Calculated properties

rock-salt ZrN [Fm-3m, cubic], +0.8% isotropic strain within the (110) plane by DFT-LDA => DOS within ~0.2 eV of E_F 0.321 states/eV per atom, average band velocity magnitude at E_F 10.37 10⁵ m/s, strain-induced change in total energy 2.181 meV per atom, direction-averaged in-plane stress σ_ip (positive for tension) 4.061 GPa
MnRu4Ga3 [R-3m, rhombohedral] by DFT (PBEsol) (remark: not the ground state) => C13 146.8 GPa, C33 413.6 GPa, C44 102.3 GPa, maximum local spin moment 2.571 Bohr magnetons, Poisson's ratio (Voigt–Reuss–Hill average) 0.297, polycrystalline P-wave velocity 6.049 km s⁻¹
CdZnTe2 [Pmm2], -1% biaxial strain in the (001) plane by HSE06 hybrid DFT (remark: without LO-TO splitting) => top zone-centre optical mode 192 cm-1
Ta2CB [P-6m2, hexagonal] by HSE06 hybrid DFT => theoretical bandgap energy 0.00 eV
BaZnCdO3 [Imm2, orthorhombic] by RPA@r2SCAN => mixing enthalpy with respect to Immm BaZn2O3 and Immm BaCd2O3 22.55 meV per atom
InSbS3 [C2/m, monoclinic], -0.5% isotropic strain within the (100) plane by r2SCAN+D3(BJ) => largest In–ligand distance in the first coordination shell 2.639 angstrom, strain component in the direction normal to (100) 0.366 %
Tl2O6BrCl [R3m, rhombohedral] by r2SCAN meta-GGA => electron effective mass 0.92 m_0
La3Y3Bi3Te2Se [Cm, monoclinic] by rVV10 => DOS within ~0.4 eV of E_F 0.506 states/eV per atom